Simulation summary

DFT-r2SCAN run on Sc-doped wurtzite GaN with Sc on 16.7% of cation sites, (0001) film at -1% biaxial strain, one quasi-random Ga40Sc8N48 cell, single domain (remark: not checked against measurements) finished: piezoelectric constant e33 = 0.92 C/m², piezoelectric constant e31 = -0.53 C/m², piezoelectric constant e15 = -0.33 C/m², piezoelectric constant e31,f of a clamped film = -0.85 C/m²